Calculated properties

* ordered Ba0.5Ca0.5Ga2P2 (space group P-3m1, no. 164): r2SCAN+SOC density of states within about 0.4 eV of the Fermi level 0.040 states/eV per atom